Simulation summary

bare (100)-oriented germanium surface with asymmetric dimers in a primitive (2×2) pattern, C atom (bonded to O and 2 C, and to Ge of the surface) of intact adsorbed hexafluoroacetylacetone (enol), adsorbate coverage of 0.78 per nm² by r2SCAN ΔSCF on r2SCAN+rVV10 geometries (remark: its lab check passed, but had no case like this) => C 1s core-level binding energy (CLBE, from the surface's pre-adsorption vacuum level, aligned to one measured peak) 290.85 eV
Ru(0001), with a full layer of H in fcc hollows, C atom (in a molecule with no bond to the surface; bonded to 2 H, C and Ga; one of 3 alike) of intact adsorbed GaEt3, coverage 0.99 per nm² by r2SCAN ΔSCF on r2SCAN+rVV10 geometries (remark: its lab check passed, but had no case like this) => C 1s core-level binding energy relative to E_F (calibrated against one experimental peak) 283.08 eV
α-cristobalite SiO2(101) surface with 4.9 single silanol groups per nm², C atom (in C4H10AlO3; bonded to 3 H and C; one of 2 alike) of the adsorbed product of the step O-AlEt2* + O3 → O-AlEt(OOOEt)* (earlier: AlEt3 monomer binds at O-H and loses Et as C2H6), adsorbate coverage of 0.61 per nm² by PBEsol ΔSCF on r2SCAN+rVV10 geometries (remark: its lab check passed, but had no case like this; the product may have lower forms) => C 1s core-level binding energy (CLBE, from the surface's pre-adsorption vacuum level, aligned to one measured peak) 289.92 eV
clean (0001) surface of cobalt, C atom (in C2H6Al; bonded to 3 H and Al; C-Al 2.02 Å) of the adsorbed product of the step AlHMe2 → AlMe2* + H*, adsorbate coverage of 1.19 per nm² by RPBE ΔSCF on r2SCAN+rVV10 geometries (remark: its lab check passed, but had no case like this; the product may have lower forms) => C 1s core-level binding energy relative to E_F (calibrated against one experimental peak) 283.13 eV
pristine (10-10)-oriented slab of wurtzite-phase ZnO, C atom (in C2H6N; bonded to 3 H and N; one of 2 alike) of the adsorbed product of the step Sn(NMe2)4 → Sn(NMe2)3* + NMe2*, adsorbate coverage of 0.75 per nm² by PBEsol ΔSCF on r2SCAN+rVV10 geometries (remark: its lab check passed, but had no case like this; the product may have lower forms) => C 1s core-level binding energy (CLBE, from the surface's pre-adsorption vacuum level, aligned to one measured peak) 290.09 eV
clean (111) surface of palladium, C atom (bonded to H and 2 C, and to Pd of the surface) of intact adsorbed acetylacetone (enol), adsorbate coverage of 0.95 per nm² by r2SCAN ΔSCF on r2SCAN+rVV10 geometries (remark: its lab check passed, but had no case like this) => C 1s core-level binding energy relative to E_F (calibrated against one experimental peak) 284.13 eV
clean (010)-oriented NiSi surface (Pnma convention, b shorter than a and c), C atom (bonded to 2 H, N and C; one of 4 alike) of intact adsorbed Zr(NEtMe)4, adsorbate coverage of 0.44 per nm² by PBEsol ΔSCF on r2SCAN+rVV10 geometries (remark: its lab check passed, but had no case like this; the thin slab distorts; the surface is metastable, as it has a lower form; partly dissociated, with a bond stretched by over 18%; a charge-transfer final state, so the main line may lie higher) => C 1s core-level binding energy relative to E_F (calibrated against one experimental peak) 286.09 eV
clean (110) surface of tungsten, C atom (bonded to 3 H and C) of intact adsorbed Pt(MeCp)Me3, adsorbate coverage of 0.88 per nm² by r2SCAN ΔSCF on r2SCAN+rVV10 geometries (remark: its lab check passed, but had no case like this; partly dissociated, with a bond stretched by over 18%; at best metastable, as a reacted form is lower) => C 1s core-level binding energy relative to E_F (calibrated against one experimental peak) 284.85 eV
clean InP(110) surface, C atom (bonded to O and 2 C) of intact adsorbed hexafluoroacetylacetone (enol), adsorbate coverage of 0.68 per nm² by r2SCAN ΔSCF on r2SCAN+rVV10 geometries (remark: its lab check passed, but had no case like this) => C 1s core-level binding energy (CLBE, from the surface's pre-adsorption vacuum level, aligned to one measured peak) 291.09 eV
clean GaN(10-10) surface, C atom (in C2H5Al; bonded to 2 H, C and Al) of reacted AlEt3 (split into C2H5Al (on Ga and N) and 2 × C2H5 (on Ga)), adsorbate coverage of 1.01 per nm² by r2SCAN ΔSCF on r2SCAN+rVV10 geometries (remark: its lab check passed, but had no case like this; other products may be lower) => C 1s core-level binding energy (CLBE, from the surface's pre-adsorption vacuum level, aligned to one measured peak) 289.27 eV
fluorinated (-111) surface of monoclinic HfO2 with 18.3 F atoms per nm², C atom (bonded to 2 H, O and C; C-O 1.47 Å, C-C 1.50 Å; one of 3 alike) of intact adsorbed Si(OEt)4, adsorbate coverage of 0.76 per nm² by r2SCAN ΔSCF on r2SCAN+rVV10 geometries (remark: its lab check passed, but had no case like this; the surface is metastable, as it has a lower form; a bond of the surface opens) => C 1s core-level binding energy (CLBE, from the surface's pre-adsorption vacuum level, aligned to one measured peak) 293.49 eV
clean α-Al2O3(0001) surface, C atom (in C11H10Co2O5; bonded to O and Co; one of 5 alike) of the adsorbed product of the step CCTBA → CO* + C11H10Co2O5* (CCTBA dissociates at its Co-C bond), adsorbate coverage of 0.73 per nm² by HSE06 ΔSCF on r2SCAN+rVV10 geometries (remark: its lab check passed, but had no case like this; the product may have lower forms; less sure, as electrons probably drifted into a level that the hole pulls down) => C 1s core-level binding energy (CLBE, from the surface's pre-adsorption vacuum level, aligned to one measured peak) 292.50 eV